the RPA on the rivals' mixture (on r2SCAN's orbitals) gives InHf3S6 [P-31m] a ΔE_RPA relative to the competing phase mixture of 50 meV per atom.
the RPA on the rivals' mixture (on r2SCAN's orbitals) gives TaNi4Pb [P4/nmm] a ΔE_RPA relative to the competing phase mixture of 52 meV per atom.
the RPA on the rivals' mixture (on r2SCAN's orbitals) gives Ti2Mg3N4 [P-3m1] a ΔE_RPA relative to the competing phase mixture of 36 meV per atom.
the RPA on the rivals' mixture (on r2SCAN's orbitals) predicts that MgTi2O2(AsO4)2 [P21/c] has a ΔE_RPA relative to the competing phase mixture of 27 meV per atom.
the RPA on the rivals' mixture (on r2SCAN's orbitals) gives Be3ZnO4 [I-42m] a ΔE_RPA relative to the competing phase mixture of 90 meV per atom.
the RPA on the rivals' mixture (on r2SCAN's orbitals) gives Ir2BaP4 [I4/mmm] a ΔE_RPA relative to the competing phase mixture of 200 meV per atom.
the RPA on the rivals' mixture (on r2SCAN's orbitals) predicts that PdNiTa [P4/nmm] has a ΔE_RPA relative to the competing phase mixture of 20 meV per atom.